{"formula": "trigonal BaAgAlF6", "sg": "P312", "xc": "r2SCAN meta-GGA", "r2SCAN gap without SOC [eV]": 3.55}